Computed values

formula, space group, case, theory, remark, formation energy [eV per atom], observed
Sn3S5Se, P3m1, -, DFT (LDA), -, -0.46, -
In3AsSb2, P3m1, -, DFT (r2SCAN), doubtful: it includes the strain energy of another functional's geometry, -0.27, -
tetragonal lutetium tantalate (LuTaO₄), "P-4m2, No. 115", -, DFT (PBE), doubtful: it includes the strain energy of another functional's geometry, -2.95, -
V2TaAsS6, Cm, -, DFT (LDA), doubtful: it includes the strain energy of another functional's geometry, -0.88, -
monoclinic AsGa₄N₃, "Cm, No. 8", -, DFT (PBE), -, -0.14, -
cubic lead hafnate, -, -, DFT (r2SCAN), doubtful: it includes the strain energy of another functional's geometry, -2.71, -
cubic Tb₂Co₂₁B₆ (terbium cobalt boride), "Fm-3m, No. 225", -, DFT (PBE), -, -0.19, -
Ag2CuSn, Pmn21, -, DFT (r2SCAN), -, 0.08, -
orthorhombic LaLuAl₂O₆ (lanthanum lutetium aluminum oxide), "Pmma, No. 51", "ordered, space group Pmma, 67% unlike pairs", PBE+D3(BJ), doubtful: it includes the strain energy of another functional's geometry, -3.40, -
B2 TiZn, Pm-3m, -, AM05, -, -0.21, -
trigonal SSe₃W₂, "P3m1, No. 156", -, DFT (PBE), doubtful: it includes the strain energy of another functional's geometry, -0.60, -
monoclinic NbPtS₈TaZr, "P2/m, No. 10", -, r²SCAN+rVV10, doubtful: it includes the strain energy of another functional's geometry, -1.13, -
trigonal Cd₆S₅Se, "P3m1, No. 156", -, PET-MAD-S 1.6 (machine-learned potential), -, -0.82, -
tetragonal Ba₂ScNbO₆ (barium scandium niobium oxide), "P4/mmm, No. 123", -, DFT (PBEsol), -, -3.17, -
tetragonal PbCaCd₂O₄ (lead calcium cadmium oxide), "P4/mmm, No. 123", -, DFT (PBE), -, -1.24, -
rutile tungsten dioxide, "P4₂/mnm, No. 136", -, WC, doubtful: it includes the strain energy of another functional's geometry, -2.09, "WO2 (P21/c): formation enthalpy -138.8 kcal/mol, or -2.006 eV/atom"
tetragonal intermetallic Ni₄CuSn₅, "P4/m, No. 83", -, TPSS, -, 0.00, -
high-temperature clinoenstatite (magnesium metasilicate), "C2/c, No. 15", -, MACE-MPA-0 (machine-learned potential), -, -2.96, "MgSiO3 (I): formation enthalpy -1548.9 kJ/mol (298.15 K, HF solution calorimetry)"
hexagonal EuAlGe (europium aluminum germanide), "P-6m2, No. 187", -, DFT (PBEsol), -, -0.61, -
monoclinic TiTaNbN₃ (titanium tantalum niobium nitride), "C2/m, No. 12", -, PET-MAD-S 1.6 (machine-learned potential), -, -1.42, -
monoclinic HfO₈Si₂Ta, "C2/m, No. 12", -, PBE+D3(BJ), -, -2.76, -
SeSnTe, -, isolated sheet, PET-OMat-S (machine-learned potential), -, -0.21, -
SiC, R3m, -, PET-OMAD-S (machine-learned potential), -, 0.46, "SiC (β, cubic, F-43m): formation enthalpy -65.3 kJ/mol (298 K)"
tetragonal TlGa₂Sb₃ (thallium gallium antimonide), "I-4m2, No. 119", -, PBEsol+D3(BJ), doubtful: it includes the strain energy of another functional's geometry, 0.08, -
orthorhombic CN₃Nb₄, "Cmmm, No. 65", -, vdW-DF, -, -1.06, -
GeSSe, -, sheet, DFT (PBE), -, -0.13, -
monoclinic O₄Se₂Si₃, "C2, No. 5", -, SCAN, doubtful: it includes the strain energy of another functional's geometry, -2.06, -
rhombohedral ScInN₂ (scandium indium nitride), "R-3m, No. 166", -, DFT (PBE), doubtful: it includes the strain energy of another functional's geometry, -0.80, -
tetragonal intermetallic Hf₂AgIn, "P4mm, No. 99", -, PET-OMat-S (machine-learned potential), -, -0.12, -
tetragonal Ba₃Au₂O₆ (barium gold oxide), "I4/mmm, No. 139", -, DFT (PBEsol), -, -1.51, -
tetragonal GeInScTe₄, "I-4m2, No. 119", -, BLYP, doubtful: it includes the strain energy of another functional's geometry, -0.35, -
monoclinic Cu₃In₂AlO₆ (copper indium aluminum oxide), "C2/m, No. 12", -, DFT (PBEsol), -, -1.43, -